Al(C2H5)F2 adspecies on the Al termination of Ni2Al3(10-11); rev-vdW-DF2 (remark: this method missed its lab check on binding energies); harmonic free energy of adsorption at 10 Pa and 200 °C: -0.99 eV; harmonic free energy of adsorption at 10 Pa and 300 °C: -0.72 eV; harmonic free energy of adsorption at 10 Pa and 400 °C: -0.45 eV
AlF adspecies on the Al termination of NiAl(100); r2SCAN+rVV10//rev-vdW-DF2 (remark: the same calculation in rev-vdW-DF2 missed its lab check on binding energies); harmonic free energy of adsorption at 10 Pa and 200 °C: -1.70 eV; harmonic free energy of adsorption at 10 Pa and 300 °C: -1.47 eV; harmonic free energy of adsorption at 10 Pa and 400 °C: -1.24 eV
H2 on Al-terminated D0₂₃-ZrAl3(110); optB88-vdW//rev-vdW-DF2 (remark: the same calculation in rev-vdW-DF2 missed its lab check on binding energies); harmonic free energy of adsorption at 10 Pa and 200 °C: 0.62 eV; harmonic free energy of adsorption at 10 Pa and 300 °C: 0.75 eV; harmonic free energy of adsorption at 10 Pa and 400 °C: 0.88 eV
Al(Me-amd)I2 adsorbed on Al/Cu-terminated η2-CuAl(001) (axes b < c < a), Me-amd: N,N'-dimethylacetamidinate; r2SCAN+rVV10//rev-vdW-DF2 (remark: the same calculation in rev-vdW-DF2 missed its lab check on binding energies); harmonic free energy of adsorption at 10 Pa and 200 °C: -1.02 eV; harmonic free energy of adsorption at 10 Pa and 300 °C: -0.65 eV; harmonic free energy of adsorption at 10 Pa and 400 °C: -0.30 eV